First-principles data

## intermetallic Sc₂AgZn (Cmcm, #63)
GGA-PBEsol results
volume: 18.7 Å^3/atom

## Ag3 As1 K3 Sb1 (R3m, #160)
r2SCAN+SOC results
calculated direct band gap: 1.339 eV